Computed values

* non-crystalline InGaZnO4 formed by cooling at 3 kelvin per picosecond, O atom (bonded to 2 Ga and 1 Zn; 2.56 Å from the defect) at interstitial H (charge +1; as a hydroxyl; nearest metals Ga at 2.3 Å, Ga at 2.7 Å, In at 2.8 Å, Zn at 2.9 Å and In at 3.0 Å): r²SCAN (remark: such values missed their lab check; a learned potential made the glass; includes a lasting rearrangement of the glass) C_Q(¹⁷O) 4.60 MHz, quadrupolar asymmetry parameter η_Q 0.60